GaSe in R-3m by HSE06 => formation energy -0.60 eV/atom; vs measured: GaSe (phase not stated): formation enthalpy = -146.4 kJ/mol, or -0.7587 eV/atom (298 K)
CuScO$_3$ in Pnma by r2SCAN+U+rVV10 => formation energy -2.21 eV/atom
CuGaCOCl4 in P-1 by r2SCAN+D4 => formation energy -1.04 eV/atom
BaMgTe2 in I-42d by r2SCAN+rVV10 => formation energy -1.46 eV/atom
Zr$_2$Te$_3$ in P6$_3$/mmc by vdW-DF-cx => formation energy -0.87 eV/atom
NaPd$_3$HgPb$_4$ in P6/mmm by r2SCAN => formation energy -0.20 eV/atom
Ba7Bi6InO21 in R-3 by r2SCAN => formation energy -2.02 eV/atom
SrBiO3 in P21/c by HSE06 => formation energy -1.79 eV/atom
LiPr$_2$FeO$_6$ in P2$_1$/c by r2SCAN => formation energy -2.71 eV/atom
Cs6Al4O8(O2) in Imm2 by r2SCAN => formation energy -2.37 eV/atom
pyrite-type ZnO$_2$ by r2SCANh => formation energy -0.90 eV/atom; vs measured: formation enthalpy = -300 kJ/mol
Cs4Pd in Im-3m by r2SCAN+rVV10 => formation energy 0.15 eV/atom